{"compound": "C₄₀H₂₈N₂NiO₆", "space_group": "P1̄, No. 2", "method": "r²SCAN+rVV10 shifted to the HSE06 gap", "refractive index at long wavelengths": 1.96, "electronic permittivity": 3.84, "refractive index at 589 nm": 2.22, "birefringence at long wavelengths": 0.558, "birefringence at 589 nm": 1.056, "onset of direct absorption at 1 per μm [eV]": 2.20}
{"compound": "Ba₄Ru₃O₁₀", "space_group": "I4/mmm, No. 139", "method": "r2SCAN meta-GGA", "Curie temperature [K]": 301, "mean field temperature [K]": 638, "Curie Weiss temperature [K]": 638, "magnon bandwidth [meV]": 487}